{"formula": "tetragonal Ta1 W7", "sg": "No. 139", "xc": "GGA-PBEsol", "E_form [eV atom⁻¹]": -0.06}
{"formula": "trigonal Ca3 O14 Sc3 Sn2 Ta1", "sg": "No. 150", "xc": "GGA-PBEsol", "E_form [eV atom⁻¹]": -2.83}
{"formula": "tetragonal Li1 Nb1 Pt2", "sg": "No. 123", "xc": "MACE-MPA-0 (machine-learned potential)", "E_form [eV atom⁻¹]": -0.65}
{"formula": "orthorhombic Al1 Ga1 S2 Te1", "sg": "No. 25", "xc": "r²SCAN", "E_form [eV atom⁻¹]": -0.87}
{"formula": "Fe5Ru4Si3", "sg": "Imm2", "xc": "DFT-LDA", "remark": "doubtful: it includes the strain energy of another functional's geometry", "E_form [eV atom⁻¹]": -0.30}
{"formula": "tetragonal Ba3 Bi2 Ni2 O12 Sr1", "sg": "No. 115", "xc": "GGA-PBEsol", "E_form [eV atom⁻¹]": -1.73}
{"formula": "monoclinic As3 Be2 Bi1 Si2", "sg": "No. 5", "xc": "TPSS", "E_form [eV atom⁻¹]": -0.03}
{"formula": "cubic Ir1 Mo3", "sg": "No. 223", "xc": "r²SCAN", "E_form [eV atom⁻¹]": -0.10}
{"formula": "monoclinic Pb3 S2 Te1", "sg": "No. 12", "case": "ordered variant in C2/m", "xc": "optPBE-vdW", "E_form [eV atom⁻¹]": -0.58}
{"formula": "monoclinic Au2 Ni6 Pb11 Sn1", "sg": "No. 6", "xc": "SOGGA11", "remark": "doubtful: it includes the strain energy of another functional's geometry", "E_form [eV atom⁻¹]": -0.07}
{"formula": "In4SbAs3Ge4S4", "sg": "R3m", "xc": "DFT-LDA", "remark": "doubtful: it includes the strain energy of another functional's geometry", "E_form [eV atom⁻¹]": -0.23}
{"formula": "Ga5AsSb4", "sg": "I-4", "xc": "SevenNet-0+D3(BJ) (machine-learned potential)", "E_form [eV atom⁻¹]": -0.12}
{"formula": "tetragonal Fe1 Rh1 Ti4", "sg": "No. 123", "xc": "HSE", "remark": "doubtful: it includes the strain energy of another functional's geometry", "E_form [eV atom⁻¹]": -0.34}
{"formula": "orthorhombic O4 Pb2 Sn1", "sg": "No. 26", "xc": "GGA-PBEsol", "E_form [eV atom⁻¹]": -1.13}
{"formula": "tetragonal Hf1 O7 Sr3 Zr1", "sg": "No. 107", "xc": "MACE-MPA-0+D3(BJ) (machine-learned potential)", "E_form [eV atom⁻¹]": -3.44}
{"formula": "WOBr2I2", "sg": "P1", "xc": "rev-vdW-DF2", "E_form [eV atom⁻¹]": -1.04}
{"formula": "orthorhombic K2 O4 P1 Tl1", "sg": "No. 44", "xc": "MACE-MPA-0 (machine-learned potential)", "E_form [eV atom⁻¹]": -2.09}
{"formula": "Pb2GeSiP4", "sg": "I-4", "xc": "GGA-PBEsol", "E_form [eV atom⁻¹]": 0.04}
{"formula": "tetragonal Cu2 La2 O5", "sg": "No. 84", "xc": "DFT-LDA", "remark": "doubtful: it includes the strain energy of another functional's geometry", "E_form [eV atom⁻¹]": -2.47}
{"formula": "hexagonal Na6 S4 Sn1", "sg": "No. 186", "xc": "HSE", "remark": "doubtful: it includes the strain energy of another functional's geometry", "E_form [eV atom⁻¹]": -0.91}
{"formula": "orthorhombic Al6 Gd1 Y2 Zn6", "sg": "No. 69", "xc": "HSE", "E_form [eV atom⁻¹]": -0.44}
{"formula": "trigonal Co5 Si1", "sg": "No. 164", "xc": "r²SCAN", "E_form [eV atom⁻¹]": -0.17}
{"formula": "orthorhombic Cu1 In1 Se4 Sn1", "sg": "No. 74", "xc": "r²SCAN", "E_form [eV atom⁻¹]": -0.49}
{"formula": "orthorhombic Al1 Cu3 Ti2", "sg": "No. 65", "xc": "BLYP", "remark": "doubtful: it includes the strain energy of another functional's geometry", "E_form [eV atom⁻¹]": -0.13}